Calculated properties

Within HSE06-D3(BJ)//r²SCAN+rVV10, the ligand transfer F* + SnCl4 → Cl* + SnFCl3, which hands Cl to a top Si atom (originally bonded to 3 O and 1 F) on α-cristobalite SiO2(101) with 4.9 F per nm² (1.63 nm² cell) (remark: not checked against measurements) is found to have an adsorption energy before reaction (negative if bound) of -0.45 eV, a ΔE (separated reactants → separated products) of 0.85 eV, an energy of reaction from the isolated reactants to the adsorbed products, without desorption of 0.37 eV and a ΔE_des of the gaseous product of 0.48 eV.